DFT results

the transition state of the gas-phase addition W((CH3)3CN)2(N(CH3)2)2 + H2O → W((CH3)3CNH)((CH3)3CN)(N(CH3)2)2(OH) (via the spin-singlet route) was studied in ωB97X-D3(BJ), where its imag. freq. (abs. value) equals 1328 cm-1 and its q_Hirshfeld (first reactant fragment) equals 0.09 e. Within DFT-r2SCAN, a Ga atom (bonded to 4 O; 3.95 Å from the defect) at an O vacancy (charge 0; the missing O was bonded to 3 Ga; nearest metals Ga at 1.5 Å, Ga at 1.5 Å, Ga at 2.0 Å, Ga at 3.2 Å and Zn at 3.3 Å) in amorphous Ga-Zn-O with Ga:Zn = 5:1 (remark: not checked against measurements; a learned potential made the glass; with the core hole its sign may differ) is found to have an initial-state ΔBE(Ga 1s) vs. the Ga mean in the defect-free film of -0.09 eV and an initial-state Ga 1s core-level binding energy shift relative to the same atom in the defect-free structure of 0.06 eV. Within r²SCAN ΔSCF on r²SCAN+rVV10 geometries, a Si atom (bonded to 3 H and N; one of 2 alike) of intact adsorbed trisilylamine on hydroxylated anatase TiO2 (001) facet with 4.7 singly coordinated OH groups per nm² (coverage = 0.78/nm2) (remark: its lab check passed, but had no case like this; the real surface's full reconstruction is left out) is found to have a binding energy E_b of the silicon 2p3/2 level with respect to the vacuum level of the surface without adsorbates (calibrated to one measured line) of 106.46 eV. N dopant on the O site at the 180° (010) domain wall in orthorhombic Pca2_1 HfO2 (with the tetragonal pattern reversed and the polar layers in register, which is locally Pbca, at -2% biaxial strain across the polar axis, charge -1, defect at (0.25, 0.75, 0.25) of the non-polar parent's cell, 3-fold O site, one defect per 52 Å² of wall, wall moving with oxygen crossing the cation plane) was studied in HSE06 on r²SCAN+rVV10 geometries (remark: not checked against measurements), where its domain-wall motion barrier without the defect, for the same wall area equals 0.831 eV. Within PBEsol ΔSCF on HSE06 geometries, an added O atom (bonded to 2 Si at 1.62 Å with an angle of 150°; 2.4 Å into the amorphous Si3N4 from the interface) at interstitial O (charge 0; 2.4 Å into the amorphous Si3N4 from the interface) in a stack of SiO2 film on Si3N4 (remark: atoms' shifts narrowly missed their lab check; one small model of the interface; atoms move off their sites; includes this model's interface dipole) is found to have an E_B − ⟨E_B⟩ for O 1s (average taken inside the amorphous SiO2 without the defect) of -0.73 eV, an initial-state contribution to the O 1s core-level shift relative to the mean line position inside defect-free amorphous SiO2 of -0.04 eV and a ΔBE(O 1s), final-state component, w.r.t. avg. BE inside defect-free a-SiO2 of -0.69 eV. Within r²SCAN+rVV10, an orthorhombic (Pca2_1) Hf0.5Zr0.5O2(001) ferroelectric capacitor with W(110) electrodes at zero bias (8 cation planes thick, ordered alloy, bcc W strained to fit the film, abrupt single-domain model, polarization counted from cubic fluorite, with Sc in place of all the outermost cations and 1/2 O removed for each outermost cation at its top interface, polarized away from the top interface, planes counted from the interface that the polarization points away from) (remark: not checked against measurements) is found to have an out-of-plane polar off-centering of cations relative to anions in cation plane 2 of 0.30 angstrom, an out-of-plane polar off-centering of cations relative to anions in cation plane 3 of 0.27 angstrom, an out-of-plane polar off-centering of cations relative to anions in cation plane 4 of 0.28 angstrom, an out-of-plane polar off-centering of cations relative to anions in cation plane 5 of 0.28 angstrom, an out-of-plane polar off-centering of cations relative to anions in cation plane 6 of 0.28 angstrom and an out-of-plane polar off-centering of cations relative to anions in cation plane 7 of 0.28 angstrom. the gas-phase dissociative ionization e⁻ + PtCl2(cod) → PtCl2 + cod⁺ + 2 e⁻ (cod: 1,5-cyclooctadiene) was studied in B2GP-PLYP-D3(BJ)//ωB97X-D3(BJ) (remark: not checked against measurements), where its thermochemical onset at 0 K equals 12.30 eV. Within rev-vdW-DF2//r²SCAN+rVV10, acetic acid adsorbed on Ge(110), with one H on each top Ge atom (adsorbed without dissociation, 0.74/nm²) (remark: not checked against measurements) is found to have an adsorption energy (negative if bound) of -0.23 eV. Within DFT-HSE06, H at an interstitial site in amorphous In-Ti oxide (In:Ti = 5:1 at. ratio) (155-atom supercell, sample 4, E_F at the CBM, referenced to ½H2) (remark: a learned potential made the glass; the activation energy is too high, to judge by measurements on In-Ga-Zn oxides) is found to have an E_f + E_m (lowest formation energy, long-range migration barrier), q = +1 of 0.33 eV. F on O's site next to S on O's site in monoclinic HfO2 [P21/c] (in its lowest form at each charge) was studied in DD-r²SCAN (remark: the pair may not be bound; not checked against measurements), where its (+/3+) defect level above the top of the valence band equals 2.20 eV, its pressure dependence of the (+3/+1) level above E_V, d(E_T − E_V)/dP equals -15 meV/GPa and its d(E_C − E_T)/dp, +3/+1 level equals 23 meV/GPa. Within transition-state theory with Eckart tunneling on r²SCAN-D4//ωB97X-D3(BJ), the gas-phase protolysis Mo(N(CH3)2)4 + CH3CH(CH3)OH → Mo(CH3CH(CH3)O)(N(CH3)2)3 + HN(CH3)2 (remark: the same calculation in ωB97M-V missed its lab check on rates) is found to have a log10 of the high-pressure-limit rate constant (cm³ molecule⁻¹ s⁻¹) at 100 °C of -17.0, a log10 of the high-pressure-limit rate constant (cm³ molecule⁻¹ s⁻¹) at 200 °C of -16.8, a log10 of the high-pressure-limit rate constant (cm³ molecule⁻¹ s⁻¹) at 300 °C of -16.6 and a log10 of the high-pressure-limit rate constant (cm³ molecule⁻¹ s⁻¹) at 400 °C of -16.4. The reaction Sn(NH2)2* + 2 F* → Sn vacancy + SnF2(NH2)2(g) at a top Sn atom (originally bonded to 5 O and 1 F) on fluorinated (110)-oriented rutile SnO2 with a surface fluorine concentration of 9.3 atoms nm⁻² (surface unit cell of 1.29 nm²) was studied in RPBE//r²SCAN+rVV10 (remark: not checked against measurements; a state may be metastable; sensitive to the slab's thickness), where its energy to desorb the etch product equals 0.49 eV. Within DD-PBE0 on HSE06 geometries, the Si_Ge-Ga_Ge complex in argutite (germanium dioxide) (charge +1, spin 1, about Cs symmetry, nucleus: Ge with 6 O at 1.82 to 1.98 Å, 1.98 Å from the atom with the most spin) (remark: the isotropic part lacks core polarization) is found to have an isotropic ⁷³Ge hyperfine constant of 3.56 MHz and a b(⁷³Ge) (hyperfine tensor with A∥ = a + 2b) of 0.13 MHz. Within B2GP-PLYP-D3(BJ)//ωB97X-D3(BJ), the gas-phase dissociation AsCl2(OiPr) → AsCl(OiPr) + Cl (remark: not checked against measurements) is found to have a bond dissociation energy (BDE) at 0 K of 3.36 eV. Within harmonic transition-state theory on rev-vdW-DF2, the reaction SiCl4* → SiCl3* + Cl* on Co/Si-terminated CoSi(100) precovered with 1.9 (EtCp) per nm² (1.56 nm² surface supercell) (remark: this method missed its lab check on clean surfaces' barriers; DFT didn't follow the whole path; may be too fast, as any rise to the separated fragments isn't counted) is found to have a log10 k_fwd (s⁻¹) at 200 °C of 8.5, a log10 k_fwd (s⁻¹) at 300 °C of 9.2 and a log10 k_fwd (s⁻¹) at 400 °C of 9.7. Within r²SCAN+rVV10, the band of the antisymmetric Zr-O stretch of OH bonded to In and Zr (mixed with the bend of OH bonded to In and Zr; one mode per cell) at the reacting site after the step O-ZrCl3* + H2O → O-ZrCl2(OH)* + HCl (earlier: ZrCl4 binds at O-H and loses Cl as HCl) on a-InGaZnO4 with 6.9 surface OH sites per nm² (1.2 nm² supercell) (remark: not checked against measurements; one small patch, and a learned potential made the glass; other bonds also changed, which the equation doesn't show; the product may have lower forms) is found to have an infrared intensity per cell for polarization perpendicular to the surface of 6.5 km/mol.